Calculations on substitutional B on the C site (B_C) (site 1 of 4) in monoclinic disilicon carbide (Cm, monoclinic) (1 in 12) with HSE (remark: doubtful: it includes the strain energy of another functional's geometry) yield an energy of substitution of -0.75 eV.
Calculations on La4AsN3 (Pm-3m) with GGA-PBEsol (remark: doubtful: the cell and its end members may not have kept one structure) yield a mixing energy relative to LaN and LaAs in the Fm-3m structure of 333.8 meV/atom.
With r²SCAN, we obtain for substitutional C on the B site (C_B) (site 1 of 3) in orthorhombic NbVMo2B4 (Amm2, orthorhombic) (1 in 12) a lattice parameter a of 6.137 Å, a unit-cell parameter b of 3.167 Å, a lattice constant c of 8.395 Å, an average of the 2 shortest interatomic distances from the doping site of 1.895 Å and a volume change per atom of -0.623 %.
With r²SCAN, we obtain for monoclinic ScBi3S6 (P21/m, monoclinic) a CBM effective mass of 0.45 m0.
With SevenNet-l3i5 (machine-learned potential), we obtain for hexagonal Pt2Ni12Si7 (P-6, hexagonal) a shear modulus (VRH average) of 50.50 GPa, a polycrystalline Young's modulus (Hill) of 140.1 GPa, a stiffness matrix element C11 of 300.4 GPa, a stiffness matrix element C12 of 185.9 GPa, a stiffness matrix element C13 of 189.6 GPa and a stiffness matrix element C33 of 200.5 GPa.
Calculations on substitutional Cs on the Ba site (Cs_Ba) (6-fold site) in rhombohedral Ba3SeO6 (R-3, rhombohedral) (1 in 9) with mBEEF yield an energy of substitution of 4.95 eV.
Calculations on NbMoAs2 (Pc) with PET-MAD-S 1.6 (machine-learned potential) yield a shear modulus (VRH average) of 93.89 GPa, a polycrystalline Young's modulus (Hill) of 235.8 GPa, a Poisson's ratio (Voigt–Reuss–Hill average) of 0.256, a speed of sound (longitudinal, polycrystalline) of 5.856 km/s, a transverse acoustic velocity vT in polycrystalline form of 3.355 km/s and a θD from the mean sound velocity of 432.8 K.
Calculations on delafossite ScCuO2 (11-20) (R-3m, rhombohedral) (6.4 Å film) with r2SCAN+D3(BJ)-ATM yield a specific surface energy of 1.30 J/m².
As measured, Ni2B (I4/mcm) has a band gap of 0 eV (metallic, no gap). Calculations on orthorhombic dinickel boride (Pnma, orthorhombic) with DFT-LDA yield a calculated band gap Eg of 0.00 eV.
With OFR2, we obtain for a neutral H interstitial in Ti3Mo2Pt (P4/mmm) (24-atom cell, from the pure elements) (remark: doubtful: it includes the strain energy of another functional's geometry) a defect formation enthalpy ΔHf of -0.38 eV.
With MS1, we obtain for substitutional Cd on the Al site (Cd_Al) in monoclinic In5AlP4As2 (Pm, monoclinic) (1 in 4) (remark: doubtful: it includes the strain energy of another functional's geometry) an energy of substitution of 1.90 eV.
With GGA-PBEsol, we obtain for a neutral Zr-on-Hf antisite defect (Zr_Hf) in hexagonal HfZr2N3 (P-6m2, hexagonal) (48-atom cell, from the pure elements) a defect formation enthalpy ΔHf of -0.06 eV.
With DFT-LDA, we obtain for the (001) surface of Ba2VO4 (I4/mmm) (6.6 Å film) a DOS near EF (about ±0.2 eV) of 0.441 states/eV per atom, a spin polarization near the Fermi level of 81.74 % and a max. atomic spin moment ms of 0.617 μB.
Calculations on monoclinic PtNi6Zn2 (C2/m, monoclinic) with r²SCAN yield a minimum nearest-neighbour distance of 2.414 Å.
With GGA-PBEsol, we obtain for tetragonal Ba3Y2O6 (101) (I4/mmm, tetragonal) (12.8 Å film) an ionisation energy of 4.09 eV.
Calculations on orthorhombic BaMg2O3 (100) (Immm, orthorhombic) (7.1 Å film) with HISS yield a calculated direct band gap of 4.595 eV.
Calculations on cubic RuAl12 (001) (Im-3, cubic) (7.5 Å film) with r²SCAN yield a specific surface energy of 1.16 J/m².
Calculations on the (11-20) surface of LiSrP (P-6m2) (10.6 Å film) with HSE yield an E_vac − E_CBM of 2.37 eV.
With r2SCAN+rVV10, we obtain for substitutional I on the S site (I_S) (site 3 of 4) in monoclinic TiMoS2Se2 (Pm, monoclinic) (12.5% I) a DOS near EF (about ±0.4 eV) of 0.417 states/eV per atom.
With GGA-PBEsol, we obtain for a (110) film of HfAgCuIn (about 14 Å thick) a lattice parameter a of 4.603 Å, a unit-cell parameter b of 6.510 Å, an average nearest-neighbor distance of 2.731 Å and a separation of the outermost nuclei along the surface normal of 12.81 Å.
With GGA-PBEsol, we obtain for monoclinic TlAsP2Se6 (P21, monoclinic) a directionally averaged hole effective mass (harmonic mean) of 0.825 m0.
With rVV10, we obtain for tetragonal Hg2GePbP4 (I-4, tetragonal) a calculated band gap Eg of 0.00 eV.
Calculations on trigonal InYAl2N4 (P3m1, trigonal) (under +3% of biaxial strain in the (0001) plane (on the ordered crystal's own axes)) with DFT-LDA yield a calculated width of the largest electronic gap close to EF of 1.363 eV and a calculated gap between the highest occupied and lowest unoccupied levels of 1.363 eV.
With HSE, we obtain for a neutral vacancy on the Sr sublattice (V_Sr) in tetragonal SrSnS2F (P4/nmm, tetragonal) (40-atom cell, from the pure elements) (remark: doubtful: it includes the strain energy of another functional's geometry) a defect formation enthalpy ΔHf of 8.38 eV.